First-principles data

Task: estimate the PET-OMAD-S (machine-learned potential) result for InGa3AlSb5 [R3m, no. 160].
Answer: incompressibility 47 GPa